Calculated properties

compound	symmetry	system	measured	functional	remark	effective mass of electrons [m₀]
CaSrSn2O6	P4/mmm	-	-	DFT-PBE	-	0.20
Mg2HgZnS4	Cm	-	-	DFT-PBEsol	-	0.39
Al4Te2SeS	Pm	-	-	DFT-PBE	doubtful	0.54
Ga2YBN4	Cm	-	-	DFT (LDA)	-	0.23
TaVO5	P2_1/m	under an applied pressure of 1.5 GPa	-	DFT-PBEsol	doubtful	3.76
BaHfSi3O9	P-6c2	ε_biax = +0.8% in the (0001) plane	-	DFT-PBEsol	-	0.54
ZnCd2WN4	Pc	-	-	DFT-PBE	-	0.76
ZnIn2GeO6	I4/m	-	-	DFT-PBEsol	doubtful: the gap is so narrow that the bands may be inverted	0.85
Li2NbSbO6	R3	on the lattice of Li2NbBiO6	-	PW91	doubtful	0.81
chalcopyrite magnesium germanium phosphide	-	lattice fixed to that of MgSiP2	-	GLLB-SC	-	0.37
cubic perovskite lead metastannate	-	under an applied pressure of 9 GPa	-	DFT-PBE	-	0.27
BiSb3Se3Te3	R3m	uniaxial strain ∥ [100]: -0.8%	-	PBE+D3	doubtful: the gap is so narrow that the bands may be inverted	0.10
Ca2MgZn3O6	R3	ε_biax = -3% in the (0001) plane	-	DFT-PBEsol	-	0.26
CaLa2TiO6	P21/c	+1.5% uniaxial strain along [010]	-	DFT (LDA)	-	1.52
AgMg2GaSe4	Pmn21	+3.6% biaxial strain in the (010) plane, other dimensions held	-	DFT-PBEsol	-	0.13
PbCdSSe	P6_3mc	-	-	DFT-PBEsol	-	0.29
hafnium silicate	Cmmm	sheared by +4.5% between the [010] and [100] axes	-	DFT-PBE	-	0.53
WMo3SSe7	-	2D form, -2% equibiaxial in-plane strain	-	GFN1-xTB (tight binding)	-	0.72
GeSi5C5Sn	R3	ε_biax = +2% in the (0001) plane	-	DFT-PBE	-	0.36
TiO2	Fd-3m	+2.4% biaxial strain in the (001) plane	unstrained TiO2 (anatase, I41/amd): electron mass 1 m_e (single crystal)	LAK	-	1.07
Ba2ZrTiO6	P4/mmm	-	-	DFT-PBEsol	doubtful	0.67
Ag4FCl3	P4/mmm	ε_biax = +0.5% in the (110) plane	-	DFT-PBEsol	-	0.28
SnSrHf2O6	Pmm2	-	-	DFT-PBE	doubtful	1.24
InGaAlN3	Cm	-	-	RPBE	-	0.18
GeMoAs2F4	Amm2	-	-	mBJ	-	1.08
ordered W0.25Mo0.75Te2	Imm2	uniaxial strain ∥ [010]: -1.2%	-	DFT (LDA)	doubtful	0.49
lithium scandium tetrafluoride	R-3m	-	-	DFT-PBE	doubtful	8.00
GeSi2N4	Imma	-	-	GFN1-xTB (tight binding)	-	0.35
high quartz (silica)	-	-	SiO2 (amorphous): electron mass 0.5 m_e (film, tunnelling effective mass, thermally grown thin oxide, Fowler-Nordheim tunnelling)	PBEsol+D3(BJ)	-	0.84
MgBe2N2	P-3m1	-	-	WC	-	0.49
NaLiI6O16	P-4	-	-	DFT-PBE	doubtful	1.29
Sn2GeSi3N8	Pm	-3% biaxial strain in the (001) plane, other dimensions held	-	DFT-PBEsol	-	0.38